Computed values

beta-Si3N4 (P63/m), Se on N's site, 2c (on the threefold axis) N site, charge -1 by r²SCAN => nearest-neighbor Se–Si distance 2.14 Å, Se–Si stretching force constant for the nearest Si atom 16.7 eV/Å², Se–Si distance to the 2nd nearest Si atom 2.16 Å, k$_{stretch}$(Se–Si) for the 2nd closest Si atom to Se 15.5 eV/Å², d(Se–Si) for the 3rd nearest Si atom 3.06 Å, Se–Si stretching force constant for the 3rd nearest Si atom 1.5 eV/Å²